{"formula": "monoclinic HfVS2Se2", "sg": "Pm", "case": "sheet, 1 layer", "xc": "r2SCAN+D3(BJ)", "enthalpy of formation [eV atom⁻¹]": -1.21}
{"formula": "orthorhombic Pb2CdS3", "sg": "Immm", "case": "(100) surface, 4.0 Å film", "xc": "PET-MAD-S 1.6 (machine-learned potential)", "surface energy per unit area [J/m2]": 0.25}
{"formula": "monoclinic CuAl2Se3I", "sg": "Cm", "case": "(010) surface, 7.8 Å film", "xc": "r2SCAN+D3(BJ)-ATM", "E_vac − E_CBM [eV]": 4.12}
{"formula": "Zn2Hg3Se2Te3", "sg": "Cm", "xc": "Stillinger-Weber (force field)", "transverse wave speed cT in a polycrystalline solid [km s⁻¹]": 1.611, "elastic Debye temperature θD [K]": 175.1}
{"formula": "trigonal InAl5P4Sb2", "sg": "P3m1", "case": "neutral point defect V_Al (site 1 of 5), 48-atom cell", "xc": "PBEsol", "density of states within about 0.4 eV of the Fermi energy [states/eV per atom]": 0.182}
{"formula": "Mn2AgAl3", "sg": "P4/mmm", "xc": "PBEsol", "enthalpy of formation [eV atom⁻¹]": -0.20}
{"formula": "vacancy-ordered double perovskite Cs2TeBr6", "sg": "Fm-3m", "case": "(111) surface, 6.3 Å film", "xc": "LDA", "E_vac − E_CBM [eV]": 3.95}
{"formula": "Ti2Cr2CN3", "sg": "R-3m", "xc": "HSE06", "theoretical energy gap [eV]": 0.00}